Computed values

Task: estimate the r2SCAN meta-GGA result for BaIn2O4 (space group Pnma).
Answer: DOS effective mass m_d* of the conduction band 0.28 mₑ, effective density of states at the conduction band edge at 300 K 3.7e+18 cm^-3, energy separation to the next conduction band 1.34 eV, hole mass 4.4 mₑ, DOS effective mass m*_DOS (holes) 13 mₑ and valence-band effective DOS at 300 K 1.1e+21 cm^-3

Q: What does r2SCAN meta-GGA give for FeNiRuAl (space group F-43m)?
A: The total magnetic moment per atom is 1.14 Bohr magnetons per atom.

Q: What does r2SCAN meta-GGA give for Ca2IrGa3 (space group P6_3/mmc)?
A: The bulk modulus is 84 GPa.

Q: What does r2SCAN meta-GGA give for TaW2Mo3 (space group P4/mmm)?
A: The E_f is -0.10 eV atom⁻¹.

Task: estimate the r2SCAN meta-GGA result for Zn2PdF8 (space group C2/m).
Answer: volume per atom 11.8 Å^3/atom

Task: estimate the HSE06 hybrid DFT result for C14H12Br2O2 (space group C2/c).
Answer: theoretical lowest direct bandgap 4.87 eV and theoretical energy gap including spin-orbit interaction 4.86 eV

Q: What does r2SCAN meta-GGA give for SrAu6Ga2 (space group C2/m)?
A: The Sr-4d N(E_F) per eV per Sr atom is 0.26, the Au-5d N(E_F) per eV per Au atom is 0.077, the Ga-4s N(E_F) per eV per Ga atom is 0.12 and the Ga-4p N(E_F) per eV per Ga atom is 0.38.

Task: estimate the r2SCAN+U result for sarcopside-type Ni3(PO4)2.
Answer: elastic modulus c11 181 GPa, elastic modulus c12 67.4 GPa, elastic modulus c13 81.7 GPa, elastic modulus c22 237 GPa, elastic modulus c23 79.8 GPa and elastic modulus c33 185 GPa

Task: estimate the r2SCAN+U shifted to the HSE06 gap result for Cs2Li2CoO4 (space group P-1).
Answer: index of refraction at 589 nm along a principal axis tilted 29° from b 1.89, refractive index n at 28° from [100] (λ = 589 nm) 1.95 and n (λ = 589 nm, E at 28° to c) 1.99

Task: estimate the r2SCAN+rVV10 result for CH4N5Cl (space group Cc).
Answer: E_f -0.14 eV atom⁻¹

Q: What does r2SCAN meta-GGA give for Ti3FePd2Al3 (space group P-62m)?
A: The magnetization is 0.13 T and the spin polarisation P(E_F) is 39 %.

Q: What does r2SCAN meta-GGA give for ordered Mg0.25Zn0.75O (space group Cm)?
A: The mean Mg Bader volume is 5.0 Å^3, the mean Zn Bader volume is 10.6 Å^3 and the mean O Bader volume is 14.4 Å^3.